First-principles data

compound; case; theory; remark; dopant formation energy with bixbyite Gd2O3 as source and monoclinic ZrO2 as sink [eV per Gd]; magnitude of the doping-induced change in the vacuum-level step [eV]
substrate-free ZrO2 film with a thickness of 6 cation layers, cut parallel to the (100) plane of the polar Pca21 crystal; polar axis c, 1×2 cell, bare, doped with 2 Gd for Zr and 1 O vacancy per 51 Å² cell, dopants in the middle layers; r²SCAN+rVV10; "not checked against measurements; the doped film is only metastable"; 0.669; 0.33